First-principles data

formula  symmetry  case  theory  remark  isotropic ¹³⁷Ba hyperfine coupling a [MHz]  axial ¹³⁷Ba hyperfine coupling b (A∥ = a + 2b) [MHz]
monoclinic HfO$_{2}$  P2$_{1}$/c, no. 14  Ba$_\text{Hf}$–Cu$_\text{i}$, charge +1, spin 1, about C1 symmetry, nucleus: Ba with 8 O at 2.38 to 3.25 Å, part of the defect, 3.16 Å from the atom with the most spin  HSE06  the isotropic part lacks core polarization  44.0  14.5